A sheet of CuF3 was studied in HISS, where its E_vac − E_CBM equals 8.11 eV. A (010) slab of rubidium calcium zinc selenide (Rb2CaZn2Se4) (C2/m, No. 12) (4.1 Å film) was studied in HSE06, where its E_vac − E_CBM equals 1.89 eV.